Computed values

Cl-for-Cu substitution at the (211) twin boundary in θ-CuAl2, one impurity atom per 0.74 nm²
functional: r²SCAN
remark: not checked against measurements; may depend strongly on the coverage; the solute relaxes over 1 Å off that site
segregation energy from its most stable form, off the lattice sites beside an empty Cu site, in bulk CuAl2 (negative if bound) (most stable site): -0.63 eV

InAlP2 (P-4m2) doped with zinc to 3.4×10²⁰ cm⁻³ (3.12% of the aluminum sites), ordered alloy supercell, periodic charge-neutral doping, pristine r2SCAN lattice constants, SOC not included
functional: TASK on r2SCAN geometries
remark: the same calculation in HSE06 missed its lab check; the band edge that is followed isn't the host's outermost in this method
computed energy gap change due to doping, between the band edges of host character: -0.029 eV

α-AlF3(01-12) decorated with a single added AlF3 unit, ligand transfer F* + HI → I* + HF, which hands I to the added Al atom (originally bonded to 5 F), A = 1.92 nm² per surface cell
functional: RPBE//r2SCAN+rVV10
remark: not checked against measurements
adsorption energy before reaction (negative if bound): -0.11 eV
reaction energy ΔE = E(separated products) − E(separated reactants): 0.47 eV
ΔE from separated reactants to adsorbed products, prior to desorption: 0.28 eV
product desorption energy: 0.19 eV

(Ge, Sn) co-doped monoclinic ZrO2 (P21/c) with 3.12% Ge and 3.12% Sn on the cation sites, unstressed, disorder represented by a single Zr30GeSnO64 quasirandom cell
functional: r2SCAN+rVV10
average transverse effective charge Z*T of Ge: 4.49 e
average transverse effective charge Z*T of Zr: 5.29 e
average transverse effective charge Z*T of Sn: 4.56 e
average transverse effective charge Z*T of O: -2.62 e